Simulation summary

SnPSe in Pnna, -3% biaxial strain in the (001) plane | r2SCAN+rVV10 | electron band mass 0.70 m0